Calculated properties

PET-OMAD-S (machine-learned potential) predicts that a Cl atom occupying a S lattice site in Janus PtSSe (1 in 9) (remark: doubtful: it includes the strain energy of another functional's geometry) has a substitution energy of 0.40 eV.
DFT (PBE) predicts that a Sn atom occupying an As lattice site in ordered Ta0.5Nb0.5As0.25P0.75 (C2, no. 5) (1 in 4) (remark: doubtful: it includes the strain energy of another functional's geometry) has a substitution energy of 3.12 eV.
DFT (PBEsol) gives an As atom occupying a Te lattice site (next to 3 Ge and 3 Sn) in Sn2GeSeTe2 (P3m1, no. 156) (1 in 8) a substitution energy of 0.52 eV.
SevenNet-0 (machine-learned potential) gives an Au atom occupying a Pt lattice site in PtZn2 (Fm-3m, no. 225) (1 in 8) a substitution energy of 0.37 eV.
r2SCAN meta-GGA predicts that a N atom occupying an As lattice site (site 5 of 6) in ordered In0.875Ga0.125As (Pmm2, no. 25) (1 in 16) has a substitution energy of 1.93 eV.
r2SCAN meta-GGA predicts that an In atom occupying an Au lattice site in β-Ti3Au (Pm-3n, no. 223) (1 in 8) has a substitution energy of 0.81 eV.
PET-OMat-S (machine-learned potential) gives a Zn atom occupying a Cd lattice site in ordered CdSnAs0.5P1.5 (C2, no. 5) (1 in 8) a substitution energy of -0.24 eV.
DFT (PBEsol) gives Pb substituting for Al in TiCo4Al (F-43m) (1 in 4) a substitution energy of 2.09 eV.
r2SCAN meta-GGA predicts that an In atom occupying a Sn lattice site in MgSnSb2 (R3m, no. 160) (1 in 7) has a substitution energy of -0.21 eV.
MACE-MPA-0 (machine-learned potential) gives a Ge atom occupying a Si lattice site in B20 RuSi (1 in 16) a substitution energy of 0.76 eV.
SevenNet-0 (machine-learned potential) predicts that an Y atom occupying a Hf lattice site (site 1 of 2) in ordered Hf0.75Zr0.25S2 (P-3m1, no. 164) (1 in 9) (remark: doubtful: it includes the strain energy of another functional's geometry) has a substitution energy of 0.30 eV.
SevenNet-l3i5+D3(BJ) (machine-learned potential) gives a Zn atom occupying an Al lattice site in InAlO3 (R32, no. 155) (1 in 8) a substitution energy of 4.83 eV.
DFT (PBEsol) gives Ge substituting for P in Ga4N3P (P3m1) (1 in 4) (remark: doubtful: it includes the strain energy of another functional's geometry) a substitution energy of 1.02 eV.
PET-OMat-S (machine-learned potential) predicts that a Si atom occupying a Ga lattice site (6-fold site) in ordered MgGa1.5Al0.5O4 (Imm2, no. 44) (1 in 6) has a substitution energy of 0.05 eV.
MACE-MPA-0+D3(BJ) (machine-learned potential) gives a P atom occupying a C lattice site (site 2 of 6) in SnSi5C6 (P3m1, no. 156) (1 in 24) a substitution energy of 1.66 eV.
r2SCAN meta-GGA gives an Ag atom occupying a Cd lattice site in ordered Cd0.5Zn0.5S (P-4m2, no. 115) (1 in 8) a substitution energy of 2.16 eV.
MACE-MPA-0 (machine-learned potential) gives a P atom occupying an O lattice site (site 3 of 4) in LaTaO4 (Cmc21, no. 36) (1 in 16) a substitution energy of 7.00 eV.
DFT (PBE) predicts that a Ga atom occupying a Ti lattice site in cubic SrTiO3 (Pm-3m, no. 221) (1 in 8) has a substitution energy of 5.69 eV.
WC predicts that a N atom occupying a C lattice site (next to 6 Nb) in Hf3Nb3Al2C4 (P-3m1, no. 164) (1 in 12) (remark: doubtful: it includes the strain energy of another functional's geometry) has a substitution energy of -1.29 eV.
PET-OMat-S+D3(BJ) (machine-learned potential) predicts that a Nb atom occupying a Sn lattice site in kesterite-type Cu2ZnSnS4 (1 in 4) has a substitution energy of -0.49 eV.
DFT-LDA gives a Sb atom occupying a S lattice site (next to 3 Cr) in WCrS2Se2 (P3m1, no. 156) (under -2% of biaxial strain in the (0001) plane, 1 in 8) (remark: doubtful: it includes the strain energy of another functional's geometry) a substitution energy of 2.23 eV.
PET-OMat-S (machine-learned potential) gives Pb substituting for Li (site 1 of 2) in Li2TaNbO6 (R3) (1 in 8) a substitution energy of 3.67 eV.
PET-OMat-S (machine-learned potential) gives an Al atom occupying a Ge lattice site (site 2 of 4) in ordered Ge0.8Si0.2 (C2/m, no. 12) (1 in 24) a substitution energy of 0.30 eV.
PET-OMat-S (machine-learned potential) predicts that an Ag atom occupying a Cu lattice site in B2 PdCu (1 in 16) has a substitution energy of 0.45 eV.